Calculated properties

[DFT-HSE06] intermetallic Hf3Rh2Al3 (P-62m), neutral Rh_Hf, 24-site supercell: density of electronic states g(E) within roughly 0.4 eV on either side of the Fermi level = 0.403 states/eV per atom
[DFT-PBEsol] zirconium vanadium carbide ZrV3C4 (R-3m), neutral Vac_C (next to 3 V and 3 Zr), 32-atom simulation cell, with respect to the elemental phases: ΔEf = 0.32 eV
[HISS] Y2NiZn7 (P-4m2), neutral Ni-on-Zn antisite (site 1 of 5), 30-atom cell: density of electronic states g(E) within roughly 0.4 eV on either side of the Fermi level = 0.446 states/eV per atom
[DFT-r2SCAN] CsBaIrH6 (F-43m), (110) surface, 5.8 Å film: VBM depth below vacuum = 4.05 eV
[rVV10] BrCa2FeO3 (P4/nmm) (remark: not the ground state): minimum optical phonon frequency ω_min at the Γ point (imaginary modes negative) = 37.18 cm-1
[HSE03] intermetallic CoNi (Pnma), (010) surface plane, film 7.9 angstroms in thickness: total magnetic moment per atom = 1.41 μB/atom
[TM] intermetallic Hf2Pd (Fd-3m), neutral V_Hf (6-fold site), Pd-rich case, periodic cell with 24 atoms (remark: doubtful: it includes the strain energy of another functional's geometry): ΔEf = 2.43 eV
[TM] D022 Pd3Ta (I4/mmm), Sc_Pd (site 1 of 2), site fraction 1/27: density of electronic states g(E) within roughly 0.4 eV on either side of the Fermi level = 0.465 states/eV per atom
[PET-OMAD-S (machine-learned potential)] Ca4AgCuN2 (Amm2), (010) surface, 5.3 Å film: surface energy σ = 1.09 J/m^2
[HISS] intermetallic SrZn3 (Pmmn), (100) surface plane, film 4.3 angstroms in thickness: work function φ = 3.17 eV
[DD-RSH-CAM] Li2S4SiZn (C2): computed E_gap = 5.10 eV [experiment: Li2S4SiZn (orthorhombic): band gap = 3.9 eV]
[GAM] Br2Cl6Cs3Ge2Rb (Amm2): volume per atom = 36.8 Å^3/atom
[r2SCAN+D3(BJ)] lithium palladium bromide Li2PdBr6 (P-31m), sheet, number of layers: 1: VBM depth below vacuum = 7.44 eV
[DFT (LDA)] SrCrNiP2 (I-4m2): density of electronic states g(E) within roughly 0.4 eV on either side of the Fermi level = 0.648 states/eV per atom
[r2SCAN+rVV10] lanthanum manganese gallium selenide La3MnGaSe7 (P63), P_Se (site 2 of 3), site fraction 1/28 (remark: not the ground state; doubtful: it includes the strain energy of another functional's geometry): ΔE_sub = 2.42 eV
[HISS] As4BeGe2Zn (I-4), (100) surface plane, film 8.3 angstroms in thickness: computed Eg (direct) = 1.355 eV